Computed values

DFT (PBEsol) run on cubic Fe (Im-3m, #229), fully relaxed (123)[-1-11] shear deformation finished: Fe–Fe distance for the most elongated Fe–Fe neighbor pair under 17.5% shear strain = 3.084 Å, Fe–Fe distance for the most elongated Fe–Fe neighbor pair under 18.7% shear strain = 3.104 Å, Fe–Fe distance for the most elongated Fe–Fe neighbor pair under 21% shear strain = 3.142 Å, Fe–Fe distance for the most elongated Fe–Fe neighbor pair under 24.5% shear strain = 3.198 Å